Simulation summary

Task: estimate the r²SCAN result for Mn on B's site in BN (F-43m).
Answer: nearest-neighbour Mn–N distance, charge state -1 1.85 Å and Mn off-site displacement, q = -1 0.00 Å